DFT results

HSE06//r2SCAN+rVV10 gives a rearranged form of amorphous SiO2 with OH, after adsorbing 5.5 HF per nm² (1.45 nm² cell) (remark: a rebuilt layer, which a real surface needn't reach; one patch of a glass that a learned potential made) a vacuum level offset between the modified and unmodified surfaces (modified minus unmodified), referenced to the bulk-like region of the slab of 0.66 eV. rev-vdW-DF2//r2SCAN+rVV10 predicts that initially bare Si(100), with buckled dimers (p(2×2)), after adsorbing 10.2 I per nm² (1.18 nm² cell) (remark: a rebuilt layer, which a real surface needn't reach; r2SCAN+rVV10 missed its lab check on level shifts) has a vacuum level offset between the modified and unmodified surfaces (modified minus unmodified), referenced to the bulk-like region of the slab of 0.25 eV. rev-vdW-DF2//r2SCAN+rVV10 predicts that the initially clean α-Al2O3(0001) surface with 2.9 O atoms per nm² each replaced by 2 Br (surface area of 1.37 nm² per cell) (remark: a rebuilt layer, which a real surface needn't reach) has a vacuum level offset between the modified and unmodified surfaces (modified minus unmodified), referenced to the bulk-like region of the slab of 1.78 eV. RPBE//r2SCAN+rVV10 predicts that initially bare monoclinic WO3(001), after replacing 5.5 O per nm² by 2 Cl each (1.08 nm² cell) (remark: a rebuilt layer, which a real surface needn't reach) has a vacuum level offset between the modified and unmodified surfaces (modified minus unmodified), referenced to the bulk-like region of the slab of 0.22 eV.